First-principles data

[B2GP-PLYP-D3(BJ)//ωB97X-D3(BJ)] gas-phase dissociative ionization e⁻ + FeCpCl(CO)2 → FeCp(CO)2 + Cl⁺ + 2 e⁻ (remark: not checked against measurements; spin-contaminated): reaction threshold energy from thermochemistry at 0 K = 15.66 eV
[ωB97M-V//ωB97X-D3(BJ)] gas-phase dissociative ionization e⁻ + InCl3(thf) → InCl2(thf)⁺ + Cl + 2 e⁻, thf: tetrahydrofuran (remark: not checked against measurements): reaction threshold energy from thermochemistry at 0 K = 10.73 eV
[CCSD(T)//ωB97X-D3(BJ)] the gas-phase dissociative electron attachment e⁻ + isoprene → CH3CCH2⁻ + C2H3, parent molecule: 2-methyl-1,3-butadiene (remark: not checked against measurements): reaction threshold energy from thermochemistry at 0 K = 4.15 eV
[r2SCAN-D4//ωB97X-D3(BJ)] the gas-phase dissociative ionization e⁻ + RhCp(C2Me2) → RhCp + MeC≡CMe⁺ + 2 e⁻, C2Me2: 2-butyne (remark: not checked against measurements): reaction threshold energy from thermochemistry at 0 K = 11.87 eV